Computed values

Task: estimate the DFT (r2SCAN) result for a dilute solid solution of rhodium in hexagonal V2N.
Answer: Rh solution enthalpy 1.75 eV, solution enthalpy ΔH_sol of Rh at the solid solubility limit 2.12 eV and V(cell with one Rh solute) − V(pristine cell) 2.4 Å3